Simulation summary

Q: What does r²SCAN give for Sc6P2S3 (space group C2/m)?
A: The formation energy per atom is -1.8 eV atom⁻¹.

Task: estimate the r²SCAN result for La2SnSi2 (space group Cmmm).
Answer: formation energy per atom -0.8 eV atom⁻¹

Task: estimate the r²SCAN+rVV10 shifted to the HSE06 gap result for C10H14Cl2N4OZn (space group P-1).
Answer: direct absorption onset at α = 1 μm⁻¹ 4.76 eV, calculated absorption edge offset above E_g 0.00 eV, direct absorption onset at α = 10 μm⁻¹ 4.78 eV, direct absorption coefficient at 589 nm 0.00 per μm and maximum theoretical PV efficiency for a 0.5-micrometer-thick absorber (direct absorption only) 0.0 %

Q: What does GW (G₀W₀@r²SCAN) give for ScSbSe3 (space group P2_1/m)?
A: The calculated energy gap is 1.4 eV.

Task: estimate the r²SCAN result for Nb2MoSn (space group P42/mmc).
Answer: density of states at the Fermi energy including spin-orbit interaction 0.46 per eV per atom

Task: estimate the r²SCAN result for ScNi4Rh (space group F-43m).
Answer: second-order elastic constant C11 298 GPa, second-order elastic constant C12 132 GPa and second-order elastic constant C44 95.2 GPa

Task: estimate the r²SCAN result for K2NaIrF6 (space group I4/m).
Answer: electron effective mass in the ab plane 2.6 m_0 and electron mass parallel to the c-axis 1.8 m_0

Q: What does r²SCAN give for Mg2HfTi (space group R3m)?
A: The ω_p is 3.05 eV, the root-mean-square Fermi velocity is 3.92 ×10⁵ m/s, the electrical resistivity times electron MFP is 21.6 ×10⁻¹⁶ Ω m², the ω_p,min is 1.90 eV, the largest principal value of ω_p is 3.49 eV and the ρλ along the most favorable axis is 16.7 ×10⁻¹⁶ Ω m².

Q: What does r²SCAN give for Mn2WSi (space group Fm-3m)?
A: The number of electrons in occupied 3d states per Mn atom is 6.1, the band center ε_3d − E_F of occupied Mn states is -1.96 eV, the number of electrons in occupied 5d states per W atom is 4.9, the band center ε_5d − E_F of occupied W states is -3.73 eV, the number of electrons in occupied 3p states per Si atom is 3.0 and the band center ε_3p − E_F of occupied Si states is -4.91 eV.

Task: estimate the r²SCAN+rVV10 result for C10H16B2N2O2 (space group C2/c).
Answer: number of electrons in occupied 2p states per C atom 2.9, band center ε_2p − E_VBM of occupied C states -5.39 eV, number of electrons in occupied 1s states per H atom 0.7, band center ε_1s − E_VBM of occupied H states -5.75 eV, number of electrons in occupied 2p states per B atom 1.7 and band center ε_2p − E_VBM of occupied B states -4.32 eV

Task: estimate the r²SCAN result for YScCuAl (space group F-43m).
Answer: formation energy per atom -0.3 eV atom⁻¹

Task: estimate the r²SCAN result for Hf2TaFe (space group P4/mmm).
Answer: Ta quadrupolar coupling magnitude 317 MHz, Ta NQR frequency ν_NQR (highest line) 68.0 MHz, EFG tensor eigenvalue V_zz for Fe 0.37 ×10²¹ V/m² and Fe quadrupolar asymmetry parameter η_Q 0.00